DFT results

Formula	Case	Theory	Remark	Result
the aqueous cleavage of the Si-F bond of Si(OH)3-F by OH⁻	4 further explicit waters, etchant at 1 mol/L, associative path	ωB97M-V/SMD//B3LYP-D4	this method missed its lab check	electronic energy of the reactant complex relative to the separated reactants -99.4 kJ/mol; electronic energy of the first transition state relative to the separated reactants (Si-O forms and 2 H transfers) -48.1 kJ/mol; electronic energy of the intermediate relative to the separated reactants (adduct) -106.1 kJ/mol; electronic energy of the second transition state relative to the separated reactants (Si-F breaks) -85.9 kJ/mol; electronic energy of the product complex relative to the separated reactants -113.1 kJ/mol
the aqueous cleavage of the Si-Ge bond of Si(OH)3-GeH3 (a cluster model of SiGe) by water (helped by H3PO4)	3 further explicit waters, etchant at 1 mol/L, associative path	ωB97M-V/SMD//B3LYP-D4	this method missed its lab check	electronic energy of the reactant complex relative to the separated reactants -45.4 kJ/mol; electronic energy of the first transition state relative to the separated reactants (Si-O forms) -8.9 kJ/mol; electronic energy of the first intermediate relative to the separated reactants (adduct) -9.8 kJ/mol; electronic energy of the second transition state relative to the separated reactants (Si-Ge breaks and H transfer) 26.7 kJ/mol; electronic energy of the second intermediate relative to the separated reactants (with the bond broken and a new group on the center) 5.0 kJ/mol; electronic energy of the third transition state relative to the separated reactants (2 H transfers) 18.2 kJ/mol
the aqueous cleavage of the Si-Si bond of Si(OH)F-Si on an edge of a ten-atom cage cut from silicon and capped with H, as on a (100) face (a cluster model of silicon) by HF with H3O⁺	3 further explicit waters, etchant at 1 mol/L, its parts already together, associative path	ωB97M-V/SMD//B3LYP-D4	this method missed its lab check	electronic energy of the reactant complex relative to the separated reactants -37.7 kJ/mol; electronic energy of the first transition state relative to the separated reactants (Si-F forms and H transfer) -6.9 kJ/mol; electronic energy of the first intermediate relative to the separated reactants (adduct) -47.6 kJ/mol; electronic energy of the second transition state relative to the separated reactants (Si-Si breaks and H transfer) 14.2 kJ/mol; electronic energy of the second intermediate relative to the separated reactants (with the bond broken and a new group on the center) 4.8 kJ/mol; electronic energy of the third transition state relative to the separated reactants (2 H transfers) 14.1 kJ/mol
the aqueous cleavage of the Si-O bond of Si(OSiH3)(OH)2-OSiH3 (a cluster model of SiO2) by acid hydrolysis with H3O⁺	1 further explicit water, etchant at 1 mol/L, associative path	ωB97M-V/SMD//B3LYP-D4	this method missed its lab check; with so few waters the separated reactants lie too high, so the etchant seems too reactive	electronic energy of the reactant complex relative to the separated reactants -30.5 kJ/mol; electronic energy of the first transition state relative to the separated reactants (Si-O forms and H transfer) 16.0 kJ/mol; electronic energy of the intermediate relative to the separated reactants (adduct) 11.7 kJ/mol; electronic energy of the second transition state relative to the separated reactants (Si-O breaks and H transfer) 18.8 kJ/mol; electronic energy of the product complex relative to the separated reactants -10.4 kJ/mol
Sc(OH)2(H2O)–NHSc(OH)2(H2O) + H3O⁺(aq) (Sc–N acid hydrolysis, ScN cluster model)	3 further explicit waters, etchant at 1 mol/L, hydrolysis	ωB97M-V/SMD//B3LYP-D4	this method missed its lab check; includes the metal's uptake of water; the metal may hold too few waters; forms with a further bridge, which can be much lower, were left out	electronic energy of the reactant complex relative to the separated reactants -203.6 kJ/mol; electronic energy of the transition state relative to the separated reactants (Sc-N breaks and 2 H transfers) -150.5 kJ/mol; electronic energy of the product complex relative to the separated reactants -249.2 kJ/mol
the aqueous oxidation of the Si-C bond of Si(OH)F2-CH2SiH3 (a cluster model of SiC or SiCO) by HO2⁻	3 further explicit waters, etchant at 1 mol/L, multistep oxidation	ωB97M-V/SMD//B3LYP-D4	this method missed its lab check	electronic energy of the reactant complex relative to the separated reactants -85.6 kJ/mol; electronic energy of the first transition state relative to the separated reactants (Si-O forms) -44.8 kJ/mol; electronic energy of the intermediate relative to the separated reactants (adduct) -91.2 kJ/mol; electronic energy of the product complex relative to the separated reactants -422.1 kJ/mol
the aqueous cleavage of the Hf-O bond of Hf(OH)3-OHf(OH)3 (a cluster model of HfO2) by acid hydrolysis with H3O⁺	6 further explicit waters, etchant at 1 mol/L, hydrolysis	ωB97M-V/SMD//B3LYP-D4	this method missed its lab check; includes the metal's uptake of water; the metal may hold too few waters; forms with a further bridge, which can be much lower, were left out	electronic energy of the reactant complex relative to the separated reactants -247.5 kJ/mol; electronic energy of the transition state relative to the separated reactants (Hf-O breaks) -188.4 kJ/mol; electronic energy of the product complex relative to the separated reactants -206.2 kJ/mol
aqueous oxidation of the Si-As bond of SiH2(OH)-AsH2 (a cluster model of arsenic-doped silicon) by H2O2 with F⁻	3 further explicit waters, etchant at 1 mol/L, its parts already together, multistep oxidation	ωB97M-V/SMD//B3LYP-D4	this method missed its lab check	electronic energy of the reactant complex relative to the separated reactants -41.2 kJ/mol; electronic energy of the first transition state relative to the separated reactants (Si-F forms) -10.6 kJ/mol; electronic energy of the first intermediate relative to the separated reactants (adduct) -30.2 kJ/mol; electronic energy of the second transition state relative to the separated reactants (Si-As breaks) -29.2 kJ/mol; electronic energy of the second intermediate relative to the separated reactants (with the bond broken and a new group on the center) -33.3 kJ/mol; electronic energy of the third transition state relative to the separated reactants (As-O forms, O-O breaks and 2 H transfers) 33.2 kJ/mol